First-principles data

compound	symmetry	theory	result
MgLa2Y	P4mm	r²SCAN	DOS within ~0.2 eV of EF 1.257 states/eV per atom; average Fermi velocity 2.905 10⁵ m/s
chalcopyrite MgSiN2	-	GGA-PBEsol	formation energy -1.28 eV/atom